DFT results

Calculations on a two-dimensional crystal of CuTe2Br with PBE+D3 yield an ionization potential of 5.09 eV.

With HSEsol, we obtain for a sheet of GeBiSbTe4 [R3m] (2 layers) (remark: doubtful) an ionization potential of 5.11 eV.

Calculations on the BaSnS2 (010) surface [P21/c] (slab thickness = 12.1 Å) with r2SCAN yield an ionization potential of 4.03 eV.

With PBE, we obtain for the wurtzite zinc telluride (11-20) surface (slab thickness = 10.7 Å) an ionization potential of 5.24 eV. Experiment gives ZnTe (phase not stated) an ionisation energy of 5.76 eV (photothreshold).

Calculations on the sodium thioarsenate (001) surface [P-421c] (slab thickness = 18.0 Å) with PBE yield an ionization potential of 5.91 eV.

Calculations on the (110) surface of Cs2NaScF6 [Fm-3m] (9.1 Å film) with rSCAN yield an ionization potential of 8.21 eV.

With PBEsol, we obtain for the 2H-silicon (10-11) surface (d_slab = 10.3 Å, hydrogen termination) an ionization potential of 4.58 eV.

With PBEsol, we obtain for the ScInF6 (10-10) surface [R-3] (slab thickness = 4.9 Å) (remark: doubtful: the cells may differ in a second way, such as a distortion that only some of them made, so their differences needn't come from the stated change) an ionization potential of 9.57 eV.